Au2BaS2 (space group I41/amd) by DFT-r2SCAN → magnetic moment 0.00 μB per atom